DFT results

1. the gas-phase reaction Hf(MeCp)2(CH3)2 + cyclo[CH2SiH2CH2SiH2] → Hf(CH2SiH2CH2SiH2(cyclo[CHCHCHCHC(CH3)]))(MeCp)(CH3)2, second reactant: a molecular model of a carbosilane ring of two Si; surface modeled: a low-k organosilicate: ωB97X-D3(BJ) Si-C distance (reacting bond in the second reactant) 1.89 Å, Si-C Mayer bond order (reacting bond in the second reactant) 1.03, Hirshfeld charge on the Si at the reaction site in the second reactant 0.34 e